First-principles data

a substrate-free ZrO2 film with a thickness of 6 cation layers, cut parallel to the (001) plane of the polar Pca21 crystal (P ∥ c, 1×2 lateral cell, 2 OH⁻ on the positive end and 2 H⁺ on the negative end, 1 Zr replaced by Nb and 1 O replaced by N per 53 Å² cell, dopants in cation layer 1 counted from the positive face) was studied in r2SCAN+rVV10 (remark: not checked against measurements; includes a lasting rearrangement of the host), where its mean effective coordination number of Nb equals 4.4, its mean bond length of Nb equals 1.940 Å, its mean Bader charge of Nb equals 2.74 e, its mean number of cations bound to NH2 equals 2, its mean bond length of NH2 equals 2.27 Å and its mean Bader charge of NH2 equals -0.56 e.